Computed values

ScSeCl [P3m1], temperature: 600, doping: 21 by a constant relaxation time in r2SCAN with spin-orbit coupling => S (n-type, 10²¹ cm⁻³, 600 K, constant τ) -199 μV/K, p-type Seebeck coefficient S (CRTA, p = 10²¹ cm⁻³, T = 600 K) 132 μV/K
intermetallic BaAuPb [P-6m2] by DFT (LDA) => atomic volume 28.9 Å³ per atom
K2BiScTe4 [P2/m] by DFT-r2SCAN => magnetic moment per atom 0.00 μB/atom
YCo4B4 [P42/nmc] by r2SCAN, for the best-conducting or the mean polarisation (remark: above a zero of ε1 at 0.73 eV that is too damped to count) => lowest plasmon energy for the electric field along the most conductive direction or averaged over directions 20.34 eV